First-principles data

amorphous indium-gallium oxide (1:1 In:Ga), O atom (bonded to 2 In and 1 Ga at 1.84 to 2.38 Å), defect-free, quenched sample 3 by r2SCAN (remark: such values missed their lab check; a learned potential made the glass) → ¹⁷O C_Q 5.58 MHz, EFG asymmetry parameter η 0.43
the aqueous cleavage of the Si-O bond of SiF2-O in the ring SiF2O(SiH2O) (a cluster model of strained SiO2) by OH⁻, 3 further explicit waters, etchant at 1 mol/L, associative path by ωB97M-V/SMD//B3LYP-D4 (remark: this method missed its lab check; the change with temperature is unreliable; rough, as its top isn't a saddle) → maximum Gibbs energy rise from the reactants or any minimum to a later transition state at 80 °C 45.1 kJ mol⁻¹, log10 of the reaction rate per bond in 1/s from the Eyring equation at 80 °C with 1 M etchant 6.2
the reaction cyclo[CH(SiCl)CHCHCHCH]* → (Cp)* + SiCl* on Ni/Si-terminated NiSi(111) by rev-vdW-DF2 (remark: this method missed its lab check; the saddle has no imaginary mode on a rigid slab) → forward barrier E_a,fwd, referenced to the adsorbed reactant 0.61 eV
a-SiO2 with an OH site density of 4.1 sites/nm², reaction O-H* + MoO2Cl2 → O-MoO2Cl* + HCl at a full inhibitor layer of acetylacetone (enol) (bound by Hacac → C5H7O2* + H*; 0.7 per nm²), 1.45 nm² cell, gas at 10 Pa by transition-state theory on r2SCAN+rVV10 (remark: not checked against measurements; one patch of a glass that a learned potential made; the slab has a lower form; with estimated vibrations) → log10 of the net rate per site in s⁻¹ at 250 °C, ignoring competing reactions 1.9, log10 of the net rate per site in s⁻¹ at 400 °C, ignoring competing reactions 1.5, log10 of the net rate per site in s⁻¹ at 550 °C, ignoring competing reactions 1.2
hydroxylated α-Al2O3(0001), with 5.1 terminal OH and 5.1 bridging OH per nm², reaction O-H* + SiMe3(NMe2) → O-SiMe3* + HNMe2 (first ligand exchange), 1.37 nm² cell by r2SCAN+rVV10 → d(H–N) at the TS (bond formed) 1.12 Å, d(Si–O) at the TS (bond formed) 2.33 Å, R(O-H) in the transition-state geometry, bond broken 1.42 Å, R(Si-N) in the transition-state geometry, bond broken 1.87 Å, lower bound on the imaginary vibrational wavenumber of the transition state 205 cm-1
gas-phase dissociative electron attachment e⁻ + c-C4H6F2 → C4H5F2 (SMILES FC1(F)[CH]CC1) + H⁻, parent molecule: 1,1-difluorocyclobutane by CCSD(T)//ωB97X-D3(BJ) (remark: not checked against measurements) → minimum energy thermochemically required for the reaction at 0 K 3.59 eV
non-crystalline In–Ga–Zn oxide with [In]:[Ga]:[Zn] = 10:1:1, O atom (bonded to 4 In at 2.12 to 2.24 Å), defect-free, quenched sample 1 by r2SCAN (remark: such values missed their lab check; a learned potential made the glass) → ¹⁷O C_Q -1.72 MHz, EFG asymmetry parameter η 0.79
pristine C54-TiSi2(001), HfCl4 adsorbed on a full inhibitor layer of pyridine (bound by pyridine → C5H4N* + H*; 3.8 per nm²), less one molecule per cell,, 1.57 nm² cell by optB88-vdW//r2SCAN+rVV10 (remark: not checked against measurements; the slab has a lower form) → energy change on adsorption of the intact molecule (negative if bound) -1.12 eV
I loss from adsorbed MoI2 to give MoI* and I* on β-Mo2N(001) with Mo/N termination by harmonic transition-state theory on RPBE//rev-vdW-DF2 → log10 of the reverse rate constant in s⁻¹ at 300 °C, per site at unit coverages 10.8
amorphous indium-gallium oxide (1:2 In:Ga), O atom (neighbours Ga at 1.80 Å (which has 3 O), Ga at 1.84 Å (4 O), In at 2.17 Å (6 O); 3.1 Å from the defect) at an O vacancy (charge +1; the missing O was bonded to 1 In and 3 Ga; nearest metals Ga at 1.8 Å, Ga at 1.8 Å, Ga at 2.3 Å, In at 2.8 Å and Ga at 3.1 Å) by r2SCAN (remark: a learned potential made the glass; this form is never the stable one in HSE06) → s-like net spin within the atom's PAW radius 0.005 electrons, n_p↑ − n_p↓ within the atomic PAW sphere 0.034 electrons
Cl-passivated Si0.5Ge0.5(100)-2×1 (1 Cl/dimer atom) at an added O coverage of 1.6 atoms nm⁻², 1.23 nm² cell by rev-vdW-DF2//r2SCAN+rVV10 (remark: a rebuilt layer, which a real surface needn't reach; one random arrangement of the alloy; r2SCAN+rVV10 missed its lab check on level shifts) → change in vacuum level on surface modification, aligned to the potential in the slab interior 0.03 eV
low-density amorphous InGaZnO4 (5.53 g/cm³), Ga atom (neighbours O at 1.78, 1.86 and 1.89 Å; nearest metal In at 2.89 Å; 1.71 Å from the defect) with the most spin in its sphere at an O vacancy (charge +1; the missing O was bonded to 1 In and 2 Ga; nearest metals Ga at 1.7 Å, In at 1.8 Å, Ga at 2.5 Å, Zn at 3.4 Å and In at 3.4 Å) by r2SCAN (remark: a learned potential made the glass; this form is never the stable one in HSE06) → s-like net spin within the atom's PAW radius 0.061 electrons, n_p↑ − n_p↓ within the atomic PAW sphere 0.085 electrons, d-projected spin population within the atomic PAW sphere 0.014 electrons
Rh(111) (clean surface), Cl atom (bonded to Si, and to Rh of the surface) of intact adsorbed SiCl2, coverage 1.01 per nm² by RPBE ΔSCF on r2SCAN+rVV10 geometries (remark: its lab check passed, but had no case like this; at best metastable, as a reacted form is lower) → Cl 2p3/2 binding energy (referenced to the Fermi level, calibrated to one measured line) 198.76 eV
bare Cu(111), ordered monolayer of the thiol C7H8S (R-SH → RS* + ½ H2, R = benzyl), 5.21 molecules per nm², 2 per cell by BEEF-vdW on rev-vdW-DF2 geometries (remark: not checked against measurements) → φ (uncoated substrate) 4.99 eV
the gas-phase dissociative electron attachment e⁻ + GeMe3(OMe) → GeMe3⁻ + OCH3 by B2GP-PLYP-D3(BJ)//ωB97X-D3(BJ) (remark: not checked against measurements) → minimum energy thermochemically required for the reaction at 0 K 2.89 eV
β-trisilicon tetranitride, As_Si center, net spin 1 μB at charge 0 and 0 μB at charge -1, in a metastable form at charge 0 by HSE06 (remark: it has rearranged away from the named sites; one charge is never the lowest (negative U); such barriers missed their lab check, and real ones can be far lower) → classical electron capture barrier at charge 0 from the configuration coordinate diagram 2.39 eV, hole capture barrier from Marcus theory (initial charge state -1) 0.18 eV